Simulation summary

When an O atom (neighbours Ga at 1.86 Å (which has 4 O), Zn at 1.96 Å (2 O), Zn at 1.98 Å (5 O); 3.47 Å from the defect) at an O vacancy holding one H (charge -1; as H on metal; the missing O was bonded to 2 Ga and 1 Zn; nearest metals Ga at 1.4 Å, Zn at 1.8 Å, Ga at 2.2 Å, Ga at 3.1 Å and Ga at 3.2 Å) in amorphous Ga-Zn-O with Ga:Zn = 2:1 is calculated with LAK on r²SCAN geometries (remark: such values missed their lab check; a learned potential made the glass; metals trap two of the electrons), the quadrupole coupling C_Q of ¹⁷O is 3.88 MHz and the field-gradient asymmetry η is 0.48.
When an O atom (bonded to 2 Ga and 2 Zn; 3.50 Å from the defect) at an O vacancy holding two H (charge +2; as one H on metal and a hydroxyl; the missing O was bonded to 2 Ga and 1 Zn; nearest metals Ga at 1.7 Å, Ga at 1.9 Å, Zn at 2.3 Å, Zn at 2.7 Å and Ga at 3.4 Å) in amorphous Ga-Zn-O with Ga:Zn = 1:1 is calculated with DFT-r2SCAN (remark: not checked against measurements; a learned potential made the glass; without the cell's charged background, about 0.2 eV higher per unit of positive charge; with the core hole its sign may differ), the initial-state O 1s binding-energy shift (relative to its element's mean in the defect-free film) is -0.41 eV and the initial-state O 1s binding-energy shift (relative to the same atom without the defect) is 0.44 eV.
When the band of the N-H stretch of hydrogen-bonded NH2 bonded to Ga (one mode per cell) at the reacting site after the step N-H* + HfCl4 → N-HfCl3* + HCl on saturated GaN(10-10) with one Ga–NH2 bond per topmost Ga and one N–H bond per topmost N (slab model with a cell area of 1.0 nm²) is calculated with r²SCAN+rVV10 (remark: not checked against measurements; the product may have lower forms), the infrared intensity (per cell, field normal to the surface) is 0.6 km/mol.
When the gas-phase protolysis ScCp2Cl + HCOOH → Sc(HCOO)CpCl + CpH is calculated with ωB97X-D3(BJ), the reaction entropy at 298 K and 1 bar is 9.3 J/(mol K) and the zero-point contribution to the reaction enthalpy is -4.3 kJ/mol.
When an O atom (bonded to 3 Ga at 1.83 to 2.00 Å) in Ga2O3 in the amorphous phase (non-defective cell, melt-quench realization 8) is calculated with r²SCAN with semicore states (remark: such values missed their lab check; a learned potential made the glass), the quadrupole coupling C_Q of ¹⁷O is 5.49 MHz.
When the 2nd TS for Si-N cleavage with OH⁻(aq) as the etching species and the Si(OH)3-N(CH3)SiH3 cluster standing in for SiCN (3 further explicit waters, etchant at 1 mol/L, associative path; at this point: H transfer) is calculated with ωB97M-V/SMD//B3LYP-D4, the Si-N Wiberg bond order (bond to the leaving group) is 0.47, the intrinsic atomic orbital charge on the central Si is 1.83 e and the intrinsic atomic orbital charge on the leaving N is -0.91 e.
When the reaction Ni(Me-amd)2* → Ni(Me-amd)* + Me-amd* on Al/Ni-terminated NiAl(110) precovered with 21.9 Ni per nm² (1.64 nm² cell, Me-amd: N,N'-dimethylacetamidinate) is calculated with rev-vdW-DF2 (remark: this method missed its lab check on clean surfaces' barriers; DFT didn't follow the whole path; it binds differently on the clean surface), the energy of the transition state less that on the clean surface, both relative to the gas is -1.19 eV.
We ran optB88-vdW//rev-vdW-DF2 on the reaction CH2CC* → CHCC* + H* on Al-terminated D023-ZrAl3(110) (remark: the same calculation in rev-vdW-DF2 missed its lab check) and found that its activation barrier from the adsorbed reactant is 1.31 eV.
When a defect pair of a Ge substitutional on Si and an interstitial Li atom in low quartz (SiO2) (charge 0, spin 1/2, about C1 symmetry, nucleus: O with 1 Si at 1.61 Å, 1 Li at 1.83 Å and 1 Ge at 2.01 Å, 2.01 Å from the atom with the most spin) is calculated with DFT-HSE06 (remark: this charge is never the stable one), the principal ¹⁷O hyperfine value (smallest in size) is -124 MHz, the principal ¹⁷O hyperfine value (middle in size) is -124 MHz, the principal ¹⁷O hyperfine value (largest in size) is -219 MHz and the core-polarization part of the isotropic ¹⁷O hyperfine coupling is 24.3 MHz.
When N1 Zr1 [Fm-3m] (sheared along [1-10] on the (110) plane with hydrostatic pressure held at 8 GPa, remaining stresses relaxed, stress and strain referenced to the hydrostatically compressed crystal) is calculated with DFT-r2SCAN (remark: past the first instability in r2SCAN), the volume change (at 14% shear strain) is 2.9 %, the volume change (at 17.5% shear strain) is 4.4 %, the volume change (at 21% shear strain) is 6.0 % and the volume change (at 24.5% shear strain) is 7.8 %.
When a shorted capacitor of tetragonal (P4mm) KNbO3 (001) between Ir-ended IrAl(001) electrodes (16 cation planes thick, ending in NbO2 below and KO above, CsCl-type IrAl strained to fit the film, abrupt single-domain model, polarized toward the top interface, reached by spontaneous reversal from the opposite polarity) is calculated with LDA on r²SCAN+rVV10 geometries (remark: not checked against measurements; the electrode is strained by up to 6.1%; sensitive to the k-mesh; carriers spilled into the film in r2SCAN+rVV10, so barriers and fields reflect a pinned band edge, not the interface), the out-of-plane electric field in the film (negative if it opposes the polarization) is -1.1 MV/cm.
We ran LAK on r²SCAN geometries on an O vacancy holding one H (charge 0; as H on metal; the missing O was bonded to 2 In and 1 Zn; nearest metals Zn at 2.0 Å, In at 2.1 Å, In at 2.6 Å, Zn at 2.8 Å and Zn at 3.0 Å) in amorphous In-Zn-O with In:Zn = 1:5 (remark: not checked against measurements; a learned potential made the glass; it may ionize in a larger cell; this form is never the stable one in HSE06) and found that its standard deviation of the whole ESR pattern from In, Ga and H hyperfine splittings is 251.0 mT, its standard deviation of the whole ESR pattern from In, Ga and H hyperfine splittings (without the nucleus that adds most) is 9.3 mT and its participation ratio of the spin (as a share of a cell of about 150 atoms) is 0.061.
We ran RPBE//rev-vdW-DF2 on the elementary step Al(C2H5)3Cl* → Al(C2H5)3* + Cl* on the Al/Cu-terminated θ-CuAl2(101) surface (remark: only an estimate, as no saddle converged) and found that its activation barrier from the adsorbed reactant is 0.26 eV.
We ran DFT-HSE06 on Hf on Zr's site next to N on O's site in monoclinic ZrO2 [P21/c] (charge +2, spin 1/2, on the O site with 3 Zr at a mean 2.09 Å, about C1 symmetry, nucleus: Hf with 6 O at 2.06 to 2.25 Å and 1 N at 2.24 Å, part of the defect, 2.24 Å from the atom with the most spin) (remark: the isotropic part lacks core polarization) and found that its isotropic ¹⁷⁷Hf hyperfine coupling a is -15.5 MHz and its axial ¹⁷⁷Hf hyperfine coupling b (A∥ = a + 2b) is -0.82 MHz.
We ran rev-vdW-DF2 on O2 on Al/Cu-terminated η2-CuAl(001) (axis setting b < c < a) (remark: some starts fell apart, so it may be short-lived) and found that its zero-point energy change on adsorption is 0.04 eV, its net Bader charge on the adsorbate is -1.62 e, its work function change on adsorption (one adsorbate per 1.23 nm²) is 0.64 eV and its highest harmonic wavenumber of the adsorbate is 804 cm-1.
We ran LAK on r²SCAN geometries on an O atom (bonded to 4 Zn; 3.11 Å from the defect) at interstitial H (charge +1; as a hydroxyl; nearest metals Zn at 2.2 Å, Zn at 2.5 Å, In at 2.7 Å, In at 2.8 Å and Zn at 2.8 Å) in amorphous In-Zn-O with In:Zn = 1:3 (remark: such values missed their lab check; a learned potential made the glass) and found that its quadrupole coupling C_Q of ¹⁷O is 1.88 MHz.
We ran DFT-HSE06 on Ge on Te's site in Mg3CdTe4 [P-43m] (an ordered alloy) and found that its distance from the Ge atom to its nearest neighbour, Mg (charge -2) is 2.52 Å and its displacement of the Ge atom from the lattice site (charge -2) is 0.26 Å.
We ran rev-vdW-DF2 on CH3 on PF3/Rh(111) at a precoverage of 3.0 PF3/nm² (periodic surface cell of 1.01 square nanometres) and found that its shortest bond from adsorbate C to surface Rh is 2.22 Å and its longest C-H bond length within the adsorbate is 1.13 Å.
When the reaction La-O + HCl → La-Cl + H-O of one molecule with one La-O bond in La2Hf2O7 glass (mean from a sample of 2 typical bonds) is calculated with PBE0-D3(BJ) on r²SCAN+rVV10 geometries (remark: the same calculation in r2SCAN+rVV10 missed its lab check on reaction energies; a learned potential made the glass; the search is unsure in glasses with a metal; at some sites the attacked bond doesn't fully break; at some sites it includes a lasting rearrangement of the glass), the reaction energy (from the free gas and the empty glass, negative if favourable) is -0.74 eV.
We ran r²SCAN with a full core hole on an O atom (neighbours Ga at 1.83 Å (which has 4 O), Ga at 1.84 Å (4 O), Ga at 1.95 Å (5 O)) in amorphous In-Ga-O with In:Ga = 1:5 (quenched sample no. 7, free of defects, convolved with a 1 eV broadening function, energies calibrated on the observed peak of ZnO) (remark: not checked against measurements; a learned potential made the glass) and found that its peak cross-section of the O K-edge absorption (1st of 4 peaks) is 1.16 Mb, its peak cross-section of the O K-edge absorption (2nd of 4 peaks) is 0.70 Mb, its peak cross-section of the O K-edge absorption (3rd of 4 peaks) is 0.84 Mb and its peak cross-section of the O K-edge absorption (4th of 4 peaks) is 0.53 Mb.
When arsenic-substituted AlN in the wurtzite structure at an anion-site concentration of 2.08% (σ = 0, Al48N47As supercell, monodomain) is calculated with DFT-HSE06 (remark: not checked against measurements), the elastic constant C11 is 393 GPa, the elastic constant C12 is 138 GPa, the elastic constant C13 is 107 GPa, the elastic constant C33 is 369 GPa and the elastic constant C44 is 118 GPa.
We ran PBEsol on HSE06 geometries on a defect pair of a substitutional Ga impurity and an interstitial Cr atom in Si (net charge +1, S = 2 spin state, roughly Cs-symmetric) and found that its net spin on all the Cr atoms is 3.03 electrons, its net spin on all the Ga atoms is 0.02 electrons and its net spin on all the Si atoms is 0.95 electrons.
When a defect pair of a Zr substitutional on Hf and an interstitial N atom in m-HfO2 (charge 0, spin 1/2, about C1 symmetry, nucleus: Hf with 7 O at 2.09 to 2.29 Å and 1 N at 2.18 Å, 2.18 Å from the atom with the most spin) is calculated with PBEsol on HSE06 geometries (remark: this charge is never the stable one), the net spin on the atom (in its Voronoi cell) is 0.001 electrons.
We ran DFT-HSE06 on V_O defect in amorphous Sn-Zn oxide, Sn/Zn = 1/1 (O environment 1Sn + 2Zn, 3-site mean) (remark: a learned potential made the glass; not checked against measurements; the RPA puts such levels lower in energy; some of its traps are shallow in r2SCAN, and may ionise in a larger cell) and found that its transition level below conduction band (+2/0) is -0.11 eV, its transition level below conduction band (+2/0, after any downhill hop at each charge) is -0.22 eV and its transition level below conduction band (+2/0, with both charges kept at one site) is -0.08 eV.
We ran B2GP-PLYP-D3(BJ)//ωB97X-D3(BJ) on the gas-phase dissociative ionization e⁻ + SbH2(NHtBu) → SbH(NHtBu)⁺ + H + 2 e⁻ (remark: not checked against measurements) and found that its thermochemical threshold energy at 0 K is 9.16 eV.
When a single O atom inserted into amorphous W39Si23N38 (mean over sampled cells, zero-point vibrations neglected) is calculated with DFT-r2SCAN (remark: not checked against measurements; a most stable site has a host atom moved to another place, and a lower one may have been missed; a site's energy may be too low, if the glass itself settled; a cell of the glass isn't fully settled; the settled glass's own saddles weren't calculated, which makes the barrier unsure; a lower path may have been missed; for H in metallic glasses such barriers are mostly above the measured ones; a learned potential made the glass), the activation energy of diffusion is 3.38 eV.
When a substitutional Cu impurity in Ge (at the measured lattice, charge -2, spin 1/2, about Cs symmetry, nucleus: Cu with 4 Ge at 2.30 to 2.35 Å, part of the defect, 2.35 Å from the atom with the most spin) is calculated with PBEsol on HSE06 geometries (remark: transition-metal guests' couplings missed their lab check; probably depends on the cell's size; sensitive to the k-mesh; rough, as it's sensitive to the k-mesh; the orbital term is left out, and may be large), the axial ⁶³Cu hyperfine coupling b (A∥ = a + 2b) is 35.8 MHz.
We ran rev-vdW-DF2 on Al/Ru-terminated RuAl(110) with adsorbed Al(C2H5)F2 and found that its shortest bond from adsorbate Al to surface Ru is 2.49 Å, its shortest bond from adsorbate Al to surface Al is 2.70 Å, its shortest bond from adsorbate C to surface Ru is 2.29 Å, its shortest bond from adsorbate H to surface Ru is 1.96 Å, its shortest bond from adsorbate F to surface Al is 2.02 Å and its Al-C bond length within the adsorbate is 2.31 Å.
We ran HSE06 (partly with r²SCAN force constants) + T-matrix and Boltzmann transport on a Hf substitutional on Si in β-Si3N4 (defects of charge -2 at 1×10²⁰ cm⁻³, no scattering by free electrons or holes, mean over crystal directions) (remark: the same calculation in r2SCAN missed its lab check on dopants that give free carriers; the defect's scattering is probably a little low; this method makes the pure crystal's conductivity far too high) and found that its lattice thermal conductivity at 300 K (free paths limited by boundaries to 20 nm) is 14.3 W/(m K), its lattice thermal conductivity at 300 K (free paths limited by boundaries to 100 nm) is 22.2 W/(m K) and its lattice thermal conductivity at 300 K (free paths limited by boundaries to 1000 nm) is 30.4 W/(m K).
When a surface In atom (bonded to 3 As, and to O of the adsorbate; 0.5 Å below the adsorbate-free surface's top heavy atom) beside intact adsorbed O2 on clean In0.5Ga0.5As(110) (coverage 0.69 × 10¹⁴ cm⁻²) is calculated with r²SCAN on r²SCAN+rVV10 geometries (remark: the alloy is an ordered stand-in; a bond of the surface opens), the Bader charge of In (ground state) is 0.88 e and the Bader charge of In (with the core hole, counting its charge) is 0.98 e.
When As-substituted In2O3 (Ia-3, 3.12% of In atoms replaced, dopant density 9.5×10²⁰ cm⁻³) (uncharged dopants in a regular array, each next to 6 oxygen atoms, r2SCAN lattice as before doping, point symmetry 1 at the dopant, SOC ignored) is calculated with HSE06 on r²SCAN geometries (remark: not checked against measurements; another form is close in energy, and other methods may prefer it), the computed mean energy of the As s level in the gap (above the valence band edge) is 1.52 eV, the computed bottom of the As s level in the gap (above the valence band edge) is 1.52 eV, the computed top of the As s level in the gap (above the valence band edge) is 1.52 eV, the filling of the As s level in the gap is 100 % and the share on As of the As s level in the gap is 27 %.
We ran DFT-HSE06 on a defect pair of a Zr substitutional on Al and a vacant Al site in Al1 N1 (charge +1, spin 3/2, about Cs symmetry, nucleus: N with 3 Al at 1.87 to 1.89 Å, with the most spin, mean of 2 alike) (remark: the ground state is unsure) and found that its principal ¹⁴N hyperfine value (smallest in size) is -3.06 MHz, its principal ¹⁴N hyperfine value (middle in size) is -3.12 MHz, its principal ¹⁴N hyperfine value (largest in size) is 34.5 MHz and its core-polarization part of the isotropic ¹⁴N hyperfine coupling is -12.5 MHz.